Task: estimate the HSE12 result for BaSn₂O₃(001) [Imma, orthorhombic] (15.4 Å thick layer).
Answer: ionisation energy 4.78 eV

Q: What does HSE06 give for Ag₂TeS₂Se(010) [Cmc2₁, orthorhombic] (4.2 Å thick layer)?
A: The ionisation energy is 5.63 eV.

Q: What does BEEF-vdW give for SrAsH(110) [P2₁/m, monoclinic] (15.8 Å thick layer)?
A: The ionisation energy is 3.87 eV.

Q: What does mBEEF give for KTlCl₄(001) [I4₁/a, tetragonal] (11.3 Å thick layer)?
A: The ionisation energy is 8.32 eV.

Task: estimate the PBEsol+U result for InZnVF₆(112̄0) [P312, trigonal] (10.7 Å thick layer).
Answer: ionisation energy 5.83 eV

Task: estimate the PBEsol result for K₂PbSSe(010) [P2₁/m, monoclinic] (4.3 Å thick layer).
Answer: ionisation energy 4.10 eV

Task: estimate the PBEsol result for RbMgIrCl₆(112̄0) [P312, trigonal] (12.5 Å thick layer).
Answer: ionisation energy 6.07 eV

Task: estimate the mBEEF result for MgSc₂SnO₆(101̄0) [P3̄m1, trigonal] (5.8 Å thick layer).
Answer: ionisation energy 5.95 eV

Task: estimate the PBEsol result for ordered AlP₀.₅As₀.₅(112̄0) [P6̄m2, hexagonal] (9.1 Å thick layer).
Answer: ionisation energy 5.17 eV

Task: estimate the vdW-DF2 result for Sr₂YSbO₆(112̄0) [R3̄, rhombohedral] (8.8 Å thick layer).
Answer: ionisation energy 5.78 eV

Q: What does vdW-DF2 give for CdZn₂S₃(112̄0) [R3m, rhombohedral] (3.9 Å thick layer)?
A: The ionisation energy is 6.46 eV.

Q: What does HSE06+D3 give for a nanosheet of HgTeSe₂ [C2/m, monoclinic] (N = 3 layers)?
A: The ionisation energy is 5.40 eV.

Task: estimate the optB88-vdW result for HfZrAs₂S₂(100) [Imm2, orthorhombic] (3.6 Å thick layer).
Answer: ionisation energy 4.16 eV

Task: estimate the LDA result for the (010) surface of Pb3Sn2S2Te3 [Cm] (4.4 Å film).
Answer: ionisation energy 4.91 eV

Q: What does HISS+SOC give for a sheet of ScTaO4 [P2/m] (1 layer)?
A: The ionisation energy is 9.82 eV.

Task: estimate the r2SCAN result for the (010) surface of NaCdAs [Pnma] (8.9 Å film).
Answer: ionisation energy 4.01 eV

Q: What does HSE06 give for Cs₂ThI₆(111) [Fm3̄m, cubic] (6.9 Å thick layer)?
A: The ionisation energy is 6.65 eV.

Task: estimate the PBEsol result for Y₄AlCl₅(010) [C2/m, monoclinic] (3.7 Å thick layer).
Answer: ionisation energy 3.07 eV

Q: What does HSE06 give for the (11-20) surface of TlCrVI6 [P312] (3.5 Å film) (remark: doubtful: a label or description may not fit the structure that was computed)?
A: The ionisation energy is 6.47 eV.

Q: What does optB88-vdW give for Ba₂HgAsSb(100) [P2₁/m, monoclinic] (15.3 Å thick layer)?
A: The ionisation energy is 3.15 eV.

Q: What does PBEsol give for the (100) surface of Na2SrCoO4 [I-4] (11.4 Å film)?
A: The ionisation energy is 4.84 eV.

Task: estimate the r2SCAN result for CsICl₆(112̄0) [R3̄m, rhombohedral] (10.0 Å thick layer).
Answer: ionisation energy 7.50 eV

Q: What does mBEEF give for the (001) surface of K2SnBr4 [C2/m] (15.7 Å film)?
A: The ionisation energy is 5.69 eV.

Task: estimate the HSE06+D3(BJ) result for a sheet of AuGaTe2 [Ibam] (2 layers).
Answer: ionisation energy 5.61 eV